## AgInS4Te (Imma, no. 74)
HSE06 with spin–orbit coupling results
undoped carriers of each sign (600 K): 2.2e+15 per cm³
undoped carriers of each sign (900 K): 1.7e+17 per cm³

## Se3Ti (P2_1/m, no. 11)
r2SCAN with spin–orbit coupling results
remark: The undoped crystal's own electrons and holes change the coefficient by 10 μV/K or more up to 10¹⁹ per cm³ at 300 K, up to 10²⁰ at 600 K and up to 10²⁰ at 900 K, and the second set's often at heavier doping and lower temperature too. Those values, of which some even have their sign reversed, hang on the gap, and on giving electrons and holes the same relaxation time. r2SCAN usually makes a gap too narrow. HSE06 gives these bands a gap of 0.46 eV
undoped conductivity over relaxation time (third, 300 K): 0.046 ×10¹⁸ per Ω m s
undoped conductivity over relaxation time (third, 600 K): 0.33 ×10¹⁸ per Ω m s
undoped conductivity over relaxation time (third, 900 K): 0.75 ×10¹⁸ per Ω m s